Simulation summary

Ge3≡Ge• dangling bond near the HfO2/Ge(001) interface, 0.7 Å into the Ge from interface 2, the lower (001) face of Ge against HfO2, total charge 0, reaction: Ge-H + HF → Ge-F + H2 | HSE (remark: one path at one site in one model; an end point may not be fully relaxed; more than one step, with one saddle converged; HSE06 and r2SCAN have different tops; not checked against measurements) | energy of the transition state with respect to a lone neutral passivated site and a free HF molecule 0.43 eV